Simulation summary

InAlAs₂ (space group #38), Al(As)⁰ (next to 1 Al, 1 As and 2 In), 48-site supercell by r²SCAN -> average nearest-neighbor outward relaxation at the defect site -0.011 Å, largest displacement magnitude among host-lattice atoms 0.539 Å
Pt₃TiTeSe₇ (space group #8) by r2SCAN+rVV10 -> calculated band gap 0.00 eV
ScPtAg (space group P21/m) by PBEsol -> volume 17.5 Å³ per atom
CaZrP₂ (space group #160), (112̄0) surface plane, 7.6 Å slab by r2SCAN+SOC -> electron affinity (EA) 3.57 eV
TaMoGe₂Si₂ (space group #38) by PET-OMAD-S (machine-learned potential) -> volume 14.6 Å³ per atom
CaPtP (space group #198), Va(P)⁰, 24-atom supercell, referenced to the pure elements by r²SCAN -> formation energy E_f 2.96 eV
HfNb3C2N2 (space group Cm), (010) surface, 7.7 Å film by optB88-vdW -> near-Fermi-level density of states (DOS, window half-width ≈ 0.2 eV) 0.492 states/eV per atom
KNiRhCl6 (space group P312), neutral Rh interstitial, 27-atom cell by r²SCAN (remark: doubtful) -> calculated largest gap near EF 0.461 eV, calculated energy gap between occupied and unoccupied states 0.461 eV